1. amorphous InGaZnO4 (cooled at 270 K/ps), O atom (bonded to 1 In and 2 Ga; 3.38 Å from the defect) at an O vacancy (charge +2; the missing O was bonded to 3 In and 1 Ga; nearest metals In at 2.2 Å, In at 2.3 Å, Ga at 2.3 Å, In at 2.7 Å and In at 3.4 Å): r2SCAN (remark: not checked against measurements; a learned potential made the glass; the structure isn't a minimum in HSE06; without the cell's charged background, about 0.2 eV higher per unit of positive charge; with the core hole its sign may differ) O 1s binding energy shift in the initial-state approximation, relative to the O mean in the pristine film 0.45 eV, initial-state ΔBE(O 1s) vs. the same atom without the defect 0.11 eV